Computed values

formula  space group  method  result
CoTe6O13  #2  r2SCAN+U  Co spin moment magnitude (with SOC) 2.62 μB
Rb2MnSnS4  #82  r2SCAN+rVV10  Mn spin moment magnitude (with SOC) 4.16 μB
AlCm3S6  #36  r²SCAN  abs(ms) on Cm (SOC) 6.51 μB
BiFeO4  I41/a  r2SCAN+U  Fe spin moment magnitude (with SOC) 3.82 μB